Computed values

Q: What does HSE give for the Sn2SbCl (11-20) surface (space group #166) (4.5 Å thick film)?
A: The computed band gap is 0.95 eV.